PBEsol run on GaVSe4 (P21212) finished: volume = 20.2 Å³ per atom
rMS-RPBEl run on CuPt-ordered In₂AsSb (#160), 4 GPa finished: volume = 30.1 Å³ per atom